Within PET-OMat-S (machine-learned potential), Zr2NbMn2 in Immm, #71 (remark: without LO-TO splitting) is found to have a highest phonon wavenumber at q = 0 (without LO–TO splitting) of 258 cm-1. Within MS2, ordered Al0.5Ga0.5B2 in Immm, #71 is found to have a computed band gap E_g of 0.00 eV. Within SCAN+rVV10, Te3As4 in R-3m, #166 (biaxial ε_∥ = -1.2%, (0001) plane) is found to have a density of states within about 0.2 eV of the Fermi energy of 0.112 states/eV per atom, a total energy per atom referenced to zero strain of 2.526 meV atom⁻¹ and a mean biaxial stress (tension positive) of -1.366 GPa. Within r²SCAN, Ta2B (ditantalum boride) in I4/mcm, #140 is found to have a formation energy of -0.58 eV/atom.